Calculated properties

| Crystal | Symmetry | Case | Theory | Enthalpy of formation [eV atom⁻¹] | measured |
|---|---|---|---|---|---|
| tetragonal Ba2YTi3O8 | P4/mmm | - | r2SCAN | -3.31 | - |
| Rb2SnBr6 | P4/mnc | - | PBE | -1.22 | - |
| tetragonal Ag3Al2Te4I | I-4m2 | - | r2SCANh | -0.44 | - |
| RbNiO3 | P63/mmc | - | r2SCAN | -1.00 | - |
| Hf2ZrNi9 | P4/mmm | - | r2SCAN | -0.44 | - |
| triclinic AuSnF8 | P-1 | no spin | r2SCAN | -1.78 | - |
| NaCaP | F-43m | - | r2SCAN+rVV10 | -0.99 | - |
| hexagonal Na2RuO4 | P-62m | - | r2SCAN | -1.37 | - |
| cubic Li2NiCuH6 | Fm-3m | - | r2SCAN | -0.21 | - |
| tetragonal CsCuWSe4 | P4/n | - | r2SCAN+rVV10 | -0.73 | - |
| monoclinic Rb2Mn3O4 | C2/c | - | r2SCAN | -1.75 | - |
| orthorhombic LiEuCl3 | Cmcm | - | r2SCAN | -2.47 | - |
| TlF | F-43m | - | PBE | -1.67 | TlF (Pbcm): formation enthalpy -325 kJ/mol (298 K) |
| cubic TaOs | Pm-3m | - | PBE | -0.20 | - |
| NaPrO2 | I41/amd | - | r2SCAN | -2.85 | - |
| rhombohedral NaTl2YCl6 | R-3 | - | r2SCAN+rVV10 | -2.02 | - |
| tetragonal FeRh2O6 | P4_2/mnm | - | r2SCAN+U | -1.13 | - |
| calcite lutetium borate | - | - | PBEsol | -3.12 | - |
| triclinic MnFeOF5 | P1 | - | r2SCAN+rVV10 | -2.50 | - |
| BiBO2F2 | P3121 | - | PBE | -2.13 | - |
| TiSiO4 | F-43m | - | LDA | -3.14 | - |
| orthorhombic VMoCl6 | Fdd2 | - | r2SCAN+U+rVV10 | -1.40 | - |
| tetragonal CaNi2Si3 | I4/mmm | - | r2SCAN | -0.51 | - |
| orthorhombic Na2LiVO4 | Fdd2 | - | r2SCAN | -2.26 | - |